DFT results

rev-vdW-DF2 gives Mo substituting for one Rh atom in the first layer of the Rh(111) surface (remark: this method missed its lab check on pure metals) an E_sub (Mo replacing Rh, solid Mo and Rh as references) of -0.63 eV and a segregation energy E_seg with respect to the same type of site at a depth of 4.3 Å (negative if this site is favoured) of 0.39 eV.
BEEF-vdW on rescaled rev-vdW-DF2 geometries gives C in place of one Si atom in the top plane of the Si-terminated tetragonal WSi2(112) surface (C relaxes off the site) (remark: the same calculation in rev-vdW-DF2 missed its lab check on pure metals) a C-on-Si formation energy E_form (chemical potentials: gas-phase CH4 − 2 H2 for C, elemental solid for Si) of 2.85 eV and a segregation energy E_seg with respect to the same type of site at a depth of 4.4 Å (negative if this site is favoured) of -1.79 eV.
BEEF-vdW on rescaled rev-vdW-DF2 geometries predicts that Ti in place of one Rh atom 0.2 Å below the Al/Rh-terminated RhAl(110) surface (remark: the same calculation in rev-vdW-DF2 missed its lab check on pure metals) has an E_sub (Ti replacing Rh, solid Ti and Rh as references) of 1.80 eV and a segregation energy E_seg with respect to the same type of site at a depth of 4.3 Å (negative if this site is favoured) of -0.57 eV.
BEEF-vdW on rescaled rev-vdW-DF2 geometries predicts that Zr substituting for one Ru atom at a depth of 2.1 Å in Ru(0001) (remark: the same calculation in rev-vdW-DF2 missed its lab check on pure metals) has an E_sub (Zr replacing Ru, solid Zr and Ru as references) of -0.80 eV and a segregation energy E_seg with respect to the same type of site at a depth of 4.2 Å (negative if this site is favoured) of -0.47 eV.
rev-vdW-DF2 predicts that a single In-for-Ni substitution 2.1 Å under the mixed Al–Ni termination of NiAl(110) (remark: this method missed its lab check on pure metals; metastable, as a structure with a displaced host atom lies over 1 eV lower) has a reaction energy for substituting In for Ni, consuming InH3(g) and releasing 3/2 H2(g) and ferromagnetic Ni(s) of 0.54 eV and a segregation energy E_seg with respect to the same type of site at a depth of 4.2 Å (negative if this site is favoured) of -0.61 eV.
r2SCAN+rVV10 on rescaled rev-vdW-DF2 geometries predicts that Si in place of one Ti atom 4.6 Å below the Si/Ti-terminated C54-TiSi2(131) surface (indexed with a < b < c) (remark: the same calculation in rev-vdW-DF2 missed its lab check on pure metals) has an E_sub (Si replacing Ti, solid Si and Ti as references) of 4.20 eV.
BEEF-vdW on rescaled rev-vdW-DF2 geometries predicts that a single Zn-for-Si substitution 2.3 Å deep in the Mo/Si-terminated (110) slab of tetragonal MoSi2 (remark: the same calculation in rev-vdW-DF2 missed its lab check on pure metals) has an E_sub (Zn replacing Si, solid Zn and Si as references) of 1.34 eV and a segregation energy E_seg with respect to the same type of site at a depth of 4.5 Å (negative if this site is favoured) of 0.08 eV.
RPBE on rescaled rev-vdW-DF2 geometries predicts that one fluorine atom incorporated on the nickel sublattice of NiSi at 3.3 Å below the Ni/Si-terminated (010) face (fluorine atom shifts off its nominal site on relaxing, crystal axes b < a < c) (remark: the same calculation in rev-vdW-DF2 missed its lab check on pure metals) has a substitutional defect formation energy E_f (F source: gaseous HF − ½ H2, Ni sink: ferromagnetic solid Ni) of 3.48 eV and a segregation energy E_seg with respect to the same type of site at a depth of 5.0 Å (negative if this site is favoured) of -0.15 eV.
r2SCAN+rVV10 on rescaled rev-vdW-DF2 geometries predicts that As in place of one Mo atom 2.3 Å below the stepped Mo(321) surface (remark: the same calculation in rev-vdW-DF2 missed its lab check on pure metals) has a ΔE_sub (As from AsH3(g) − 3/2 H2(g), Mo to Mo(s)) of -0.03 eV and a segregation energy E_seg with respect to the same type of site at a depth of 4.0 Å (negative if this site is favoured) of 0.13 eV.
RPBE on rescaled rev-vdW-DF2 geometries predicts that one Cl-for-Si substitution 0.4 Å deep in TaSi2(10-12) with Si termination (Cl displaced from the lattice site after relaxation) (remark: the same calculation in rev-vdW-DF2 missed its lab check on pure metals) has an incorporation energy of Cl in place of Si (Cl supplied by gaseous HCl minus ½ H2, displaced atom going to crystalline Si) of -0.61 eV and a segregation energy E_seg with respect to the same type of site at a depth of 4.2 Å (negative if this site is favoured) of -4.53 eV.
r2SCAN+rVV10 on rescaled rev-vdW-DF2 geometries gives substitutional B at a lattice site 0.7 Å below the stepped Ir(211) surface (B displaced from the lattice site after relaxation) (remark: the same calculation in rev-vdW-DF2 missed its lab check on pure metals) a ΔE_sub (B from BH3(g) − 3/2 H2(g), Ir to Ir(s)) of -0.38 eV and a segregation energy E_seg with respect to the same type of site at a depth of 4.6 Å (negative if this site is favoured) of -1.02 eV.
r²SCAN gives Al substituting for Cu in amorphous Cu50Zr50 (averaged over sites) (remark: not checked against measurements; a learned potential made the glass) a substitutional energy with respect to bulk aluminum and bulk copper of -0.46 eV.